First-principles data

r2SCAN+rVV10 gives rhombohedral Cs₃PaSc₃Se₈ (R-3m, No. 166) a formation energy of -1.8 eV/atom.
r2SCAN+U predicts that monoclinic F₆KPuRb₂ (C2/m, No. 12) has a theoretical band gap of 2.2 eV.
r2SCAN shifted to the HSE06 gap predicts that orthorhombic Np₂O₆U (Immm, No. 71) has a theoretical onset above band gap of 0.05 eV, an onset of direct absorption at 10 per μm of 2.02 eV and an efficiency of an ideal solar cell 0.5 μm thick by direct absorption of 22.1 %.
r2SCAN+rVV10 shifted to the HSE06 gap gives orthorhombic CuSnTe₃Y (Cmcm, No. 63) a refractive index at long wavelengths of 3.68, an electronic permittivity of 13.5, a refractive index at 589 nm of 5.12, a birefringence at long wavelengths of 0.303, a birefringence at 589 nm of 0.753 and an onset of direct absorption at 1 per μm of 1.63 eV.
r²SCAN predicts that orthorhombic BGeTa₃ (Cmcm, No. 63) has a theoretical band gap with spin-orbit coupling of 0.00 eV.
r2SCAN+rVV10 gives orthorhombic As₂Ba₅OPt (Cmc2₁, No. 36) an electron density of states mass of 3.5 m_e, an effective density of conduction states at 300 K of 1.6e+20 per cm³, a distance to the next conduction band of 0.00 eV, a hole mass of 0.82 m_e, a hole density of states mass of 1.3 m_e and an effective density of valence states at 300 K of 3.7e+19 per cm³.
r²SCAN gives Ca2Au2Sn (P4/mbm) a colour CIELAB (L*) of 81, a colour CIELAB (a*) of 4, a colour CIELAB (b*) of 6 and a colour CIELAB (C*) of 7.
r2SCAN+U shifted to the HSE06 gap predicts that Mn2ScTaO6 (P21/c) has a refractive index at long wavelengths of 2.11, an electronic permittivity of 4.45, a refractive index at 589 nm of 2.16, a birefringence at long wavelengths of 0.033, a birefringence at 589 nm of 0.036 and a Abbe number of 29.